{"formula": "hydroxylated α-cristobalite SiO2(101) (single silanols, 4.9 OH/nm²)", "case": "band of the O-H stretch of weakly hydrogen-bonded OH bonded to Si (one mode per cell) at the reacting site after the step O-H* + Hf(MeCp)2Me(OMe) → O-Hf(MeCp)Me(OMe)* + MeCpH, cell area 1.6 nm²", "xc": "rev-vdW-DF2", "remark": "the product may have lower forms", "⟨d⟩ of the stretching bonds [angstrom]": 0.977}